DFT results

Crystal & Symmetry & Method & Result \\
\hline
weberite-type Ag$_{2}$NiGaF$_{7}$ & - & HSE06 & calculated electronic band gap 3.6 eV \\
Li$_{3}$AuHg$_{2}$In$_{3}$ & P$\bar{6}$2m & r2SCAN & reflectance at 450 nm 68 %; reflectance at 550 nm 67 %; reflectance at 633 nm 62 %; reflectance at 650 nm 63 % \\